{"compound": "YSb2", "space_group": "C2/m", "method": "r2SCAN+rVV10", "λ at the reflectance dip [nm]": 520, "reflectance at the dip minimum [%]": 41}
{"compound": "trigonal Pt2InSe3", "space_group": "P-3m1, #164", "method": "r2SCAN", "λ at the reflectance dip [nm]": 500, "reflectance at the dip minimum [%]": 44}
{"compound": "rhombohedral Sc2Pd4ZnSn", "space_group": "R-3m, #166", "method": "r2SCAN", "λ at the reflectance dip [nm]": 520, "reflectance at the dip minimum [%]": 30}
{"compound": "hexagonal TbCd2", "space_group": "P6/mmm, #191", "method": "r2SCAN", "λ at the reflectance dip [nm]": 440, "reflectance at the dip minimum [%]": 42}